DFT results

* Ge in Si(001) under +1% strain exposed to Br at Δμ_Br = −0.3 eV: LDA surface free energy γ<sub>s</sub> 0.527 J/m², mean value of the surface stress 0.294 N/m, distance in Δμ to the closest phase boundary 0.83 eV, E<sub>seg</sub> -0.0438 eV